Simulation summary

We ran DD-RSH-CAM on $\mathrm{Cu_{i}}$ in Ta$_3$N$_5$ (No. 63) and found that its distance between Cu and its nearest neighbor N in the +2 charge state is 1.93 Å and its distance between Cu and its nearest neighbor N in the +1 charge state is 1.98 Å.

When $\mathrm{Cu_{i}}$ in BN (No. 216) is calculated with DD-RSH-CAM, the distance between Cu and its nearest neighbor N in the +2 charge state is 1.71 Å, the distance between Cu and its nearest neighbor N in the +1 charge state is 1.76 Å and the distance between Cu and its nearest neighbor B in the -1 charge state is 1.71 Å.

When Cu on Y's site in YAl3N4 (Cm) (an ordered alloy) is calculated with DFT-HSE06, the distance between Cu and its nearest neighbor N in the +4 charge state is 1.85 Å, the Cu off-site displacement, q = +4 is 1.08 Å, the distance between Cu and its nearest neighbor N in the +2 charge state is 1.91 Å, the Cu off-site displacement, q = +2 is 0.55 Å, the distance between Cu and its nearest neighbor N in the 0 charge state is 1.94 Å and the Cu off-site displacement, q = 0 is 0.06 Å.